DFT results

(101̄1)-oriented rhombohedral Pt₃Te₂ surface in R32 by the study of adsorption in HSE06+D4 (starting from r2SCAN's structures) => adsorption energy of H by HSE06+D4 -0.16 eV, adsorption energy of CO by HSE06+D4 -1.35 eV, adsorption energy of H less that of CO by HSE06+D4 1.19 eV
cubic Mg₄PrY in F4̄3m by r2SCAN => energy of formation -0.1 eV per atom
double perovskite O₆Sr₂UZn by derived from a search for surface states (r2SCAN) (remark: may differ on a face or cut of like energy) => share of the crystal's semilocal gap that the face keeps 81 %
monoclinic Sb₂Sc₃Se in C2/m by r2SCAN => energy of formation -1.3 eV per atom
Fe3Zn5 in Cmmm by r2SCAN => bulk modulus 126 GPa
tetragonal Ba₂Ca₃Mg₂ in I4/mmm by r2SCAN+rVV10 => elongation of the equilibrium shape 1, flatness of the equilibrium shape 1.369, share of the equilibrium shape on its main form of face 30 %, mean surface energy of the equilibrium shape 0.48 J/m², formation energy of a 5 nm particle 0.133 eV per atom, sphericity of the equilibrium shape 0.91
triclinic CrLa₃₆O₇₂W₅ in P1̄ by r2SCAN => energy of formation -3.5 eV per atom
triclinic Cu₈Ga₇O₁₆W in P1 by r2SCAN => bulk modulus 109 GPa
orthorhombic CsO₆VW in Imma by r2SCAN => volume 14 Å³ per atom
cubic CrPdTi₂ in Fm3̄m by r2SCAN => volume 14 Å³ per atom
PdSc4O8 in Cmmm by r2SCAN+U+rVV10 => net moment 0.0 μB per atom
(112)-oriented tetragonal Co₂Ga₄Mn surface in P4/mmm by r2SCAN (remark: on (112), next to Co and Ga) => energy of NH3's fragments side by side in r2SCAN -0.97 eV
orthorhombic AsGePZn in I2₁2₁2₁ by r2SCAN+rVV10 => density 4.84 g/cm³, energy above competing phases 7 meV/atom, cohesive energy 3.33 eV/atom
cubic Co₃O₈Zn₂ in P4₃32 by r2SCAN => calculated band gap 0.3 eV
cubic LiZr₆₃ in Im3̄m by r2SCAN (remark: the magnetic order is undecided) => net moment 0.0 μB per atom
triclinic AlNiO₈W₂ in P1 by r2SCAN+U => energy of formation -2.3 eV per atom